the gas-phase dissociation IrI(CO)3 → Ir(CO)3 + I by ωB97M-V//ωB97X-D3(BJ) (remark: not checked against measurements) → bond dissociation energy at 0 K 2.97 eV
bare Ru(0001), reaction [C6H15O3Si]* + HfCl4 → Cl* + [C6H15O3Si]HfCl3* at a full inhibitor layer of trimethoxy(propyl)silane (bound by Si(nPr)(OMe)3 → SiC6H15O3* + ½ H2; 1.9 per nm²), 1.57 nm² cell, gas at 10 Pa by transition-state theory on r2SCAN+rVV10 (remark: not checked against measurements; from a constrained structure, not a true saddle; with estimated vibrations) → log10 of the first-order pre-exponential factor for reaction of the adsorbed species in s⁻¹ at 250 °C 13.1, lg(k/s⁻¹) for the reaction starting from the adsorbed state, 250 °C 9.1
CH₂CCHCH* → CHCHCCH* + H* on Rh(111) by optB88-vdW//rev-vdW-DF2 (remark: the same calculation in rev-vdW-DF2 missed its lab check) → barrier height from the adsorbed reactant to the transition state 0.61 eV
HfOs2 in P63/mmc, r2SCAN structure by HSE → ballistic-limit conductance per cross-sectional area, current crossing the (0001) plane 0.554 ×10¹⁵ S/m², ballistic-limit conductance per cross-sectional area, current crossing the (10-10) plane 0.377 ×10¹⁵ S/m², ballistic-limit conductance per cross-sectional area, current crossing the (11-20) plane 0.381 ×10¹⁵ S/m², ballistic-limit conductance per cross-sectional area, current crossing the (10-11) plane 0.441 ×10¹⁵ S/m²
the reaction Sc(Me-amd)3* → Sc(CH3NC(CH3)NCH2)(Me-amd)2* + H* on Al/Sc-terminated Al3Sc(111), Me-amd: N,N'-dimethylacetamidinate by r2SCAN+rVV10//rev-vdW-DF2 (remark: this method puts whole depositions too far uphill) → ΔE_rxn (species adsorbed separately) -0.19 eV
rhombohedral LiNbO₃ in R3c, rhombohedral, LiNbO3-type structure, in hydrostatic tension by r²SCAN → relative volume change at 0.8% mean linear strain 2.4 %, relative volume change at 2% mean linear strain 6.1 %, relative volume change at 4% mean linear strain 12.5 %
Hf₀.₅Zr₀.₅O₂ with the monoclinic P21/c structure, Ca acceptors on 3.12% of the cation sublattice, O-site vacancies (1.56%) providing charge compensation, lattice-matched to the polar phase's (111) plane under +2% biaxial strain, own minimum-energy orientation, cation disorder from a single Zr₁₆Hf₁₅CaO₆₃ SQS by r2SCAN+rVV10 → average AIM (Bader) charge of Ca 1.57 e, average AIM (Bader) charge of Hf 2.72 e, average AIM (Bader) charge of Zr 2.67 e, average AIM (Bader) charge of O -1.35 e
α-cristobalite SiO2(101) with 4.9 single silanols per nm², N atom (in C4H13N2OZr; bonded to 2 C and Zr; accepting an H bond from O; one of 2 alike) of the adsorbed product of the step O-Zr(NMe2)3* + H2O → O-Zr(NMe2)2(OH)* + HNMe2 (earlier: Zr(NMe2)4 binds at O-H and loses NMe2 as HNMe2), coverage 0.61 per nm² by PBEsol ΔSCF on r2SCAN+rVV10 geometries (remark: not checked against measurements; the product may have lower forms) → N 1s core-electron binding energy shift (ΔCEBE) from N attached to 2 C and one Zr in gaseous Zr(N(CH3)2)4 0.57 eV
bare NiAl(110) surface, surface Al atom (bonded to 6 Ni and 2 Al, and to N of the adsorbate; 0.2 Å above the adsorbate-free surface's top heavy atom; one of 2 alike) beside reacted SiH(NMe2)3 (split into C6H18N3Si (on Al and Ni) and H (on Ni)), surface coverage 1.08 nm⁻² by PBEsol ΔSCF on r2SCAN+rVV10 geometries (remark: its lab check passed, but had no case like this; other products may be lower) → Al 2p3/2 core-level shift with respect to the substrate line 0.42 eV
β-Si₃N₄, Taᵢ defect by HSE (remark: a lower state may be missing; this method missed its lab check on levels) → luminescence band width at room temperature for capture of a hole by the defect with charge +1 0.57 eV
bare Co(0001), C atom (in C6H15NSi; bonded to H, N and 2 C; one of 2 alike) of reacted SiH3(NiPr2) (split into C6H15NSi (on Co) and 2 × H (on Co)), coverage 1.19 per nm² by r2SCAN ΔSCF on r2SCAN+rVV10 geometries (remark: not checked against measurements; other products may be lower; the hole is probably overscreened in this small cell) → core-level C 1s binding-energy shift (relative to C bonded to H, N and 2 C in gaseous SiH3(NiPr2), after adding the adsorbate-free surface's work function) -0.40 eV, final-state (screening) part of the C 1s shift (relative to C bonded to H, N and 2 C in gaseous SiH3(NiPr2), after adding the adsorbate-free surface's work function) -1.63 eV
cyclo[CH2CH2CH2CH2CH2CH2] adsorbed on Si-terminated tetragonal WSi2(112) by rev-vdW-DF2 (remark: this method missed its lab check) → E_ads (negative if bound) -0.46 eV, energy of formation from CH₄(g) and H₂(g) 3.35 eV